Ba$_4$PtAg (C2/m, No. 12)
functional: DFT (PBEsol)
atomic volume: 45.6 Å^3/atom

HfFe$_5$B$_2$ (Immm, No. 71)
functional: PET-OMat-S (machine-learned potential)
compression modulus: 185 GPa